Calculated properties

With DD-PBE0 on HSE06 geometries, we obtain for a H–O defect pair ($\mathrm{H_{i}}$–$\mathrm{O_{i}}$) in IGZO (InGaZnO$_{4}$) (#10) (Ga and Zn ordered in rows, charge 0, spin 1/2, about C1 symmetry, nucleus: H with 1 O at 0.97 Å, part of the defect, 2.7 Å from the atom with the most spin) (remark: this charge is never the stable one) an isotropic ¹H hyperfine coupling a of -9.31 MHz, an axial ¹H hyperfine coupling b (A∥ = a + 2b) of 7.80 MHz and a net spin on the atom (in its Voronoi cell) of 0.003 electrons.

With harmonic transition-state theory on optB88-vdW//rev-vdW-DF2, we obtain for breakdown of SiBr(CH$_{3}$)$_{3}$ already adsorbed on molybdenum (110) into SiBr(CH$_{3}$)$_{2}$* and CH$_{3}$* (remark: the same calculation in rev-vdW-DF2 missed its lab check on barriers; the path may rise further; only an estimate, as no saddle converged; further bonds break past the saddle) a log10 of the forward rate constant in s⁻¹ (200 °C) of 5.3, a log10 of the forward rate constant in s⁻¹ (300 °C) of 6.6, a log10 of the forward rate constant in s⁻¹ (400 °C) of 7.6 and a log10 of the reaction probability per collision from the gas (300 °C) of -2.1.

Calculations on the band of the antisymmetric Mo-Cl stretch of Cl bonded to Mo (mixed with the skeletal bend at Mo bonded to four Cl and two O; skeletal bend at Si bonded to four O; 2 modes per cell) at the reacting site before the step O-H* + O-MoCl4* → (O)2MoCl3* + HCl (earlier: MoCl5 binds at O-H and loses Cl as HCl) on OH-terminated amorphous SiO$_{2}$ (4.1 OH nm⁻²) (1.5 nm² cell) with r2SCAN+rVV10 (remark: one small patch, and a learned potential made the glass; less sure, as it couples to atoms that were held) yield a share of the named motion in the band of 42 %.

With a collision-limit estimate on PBE0-D3(BJ), we obtain for the gas-phase reaction SiMe3(NMe2) → SiMe3 + NMe2 (remark: not checked against measurements) a log10 of an upper bound on the high-pressure rate constant in s⁻¹ (200 °C) of -21.7, a log10 of an upper bound on the high-pressure rate constant in s⁻¹ (300 °C) of -14.5 and a log10 of an upper bound on the high-pressure rate constant in s⁻¹ (400 °C) of -9.5.

Calculations on a Cl atom (bonded to Si of the surface) of reacted ClF3 (split into Cl (on Si) and 3 × F (on Si)) on Si(100)-(2×1), with one OH and one H on each dimer, and every OH on the same side of the row (coverage 0.85 per nm²) with r2SCAN ΔSCF on r2SCAN+rVV10 geometries (remark: other products may be lower) yield a core-level Cl 2p3/2 binding energy (from the vacuum level of the adsorbate-free surface, calibrated to one measured line) of 204.22 eV.

Calculations on the reaction Ru(Me-amd)* + O* → Ru* + CH3NC(CH3)(O)NCH3* on Ru(10-15) (Me-amd: N,N'-dimethylacetamidinate) with rev-vdW-DF2 (remark: this method missed its lab check; the saddle has no imaginary mode on a rigid slab; the saddle is only one stage's, and another may be higher; the barrier may be too low, as DFT didn't follow the whole path; DFT didn't follow the whole path) yield an activation barrier from the separately adsorbed reactants of 2.52 eV.

With r2SCAN+rVV10//rev-vdW-DF2, we obtain for solid C2H8ClNOSi (SMILES C[N+]1(C)O[SiH2-]1Cl) (molecular crystal, space group P-1, 2 formula units per primitive cell) (remark: the same calculation in rev-vdW-DF2 missed its lab check on differences between like compounds; melting and decomposition are ignored; the molecule's bonding changes as it leaves the crystal) a log10 of the vapor pressure in Pa (-50 °C) of -0.3, a log10 of the vapor pressure in Pa (0 °C) of 2.5, a log10 of the vapor pressure in Pa (25 °C) of 3.6, a log10 of the vapor pressure in Pa (50 °C) of 4.4 and a sublimation temperature at a vapor pressure of 1 Torr of 265 K.